{"compound": "hcp Ag", "space_group": "P63/mmc", "method": "rSCAN", "remark": "doubtful: it includes the strain energy of another functional's geometry", "energy relative to fcc [meV atom⁻¹]": -0.58}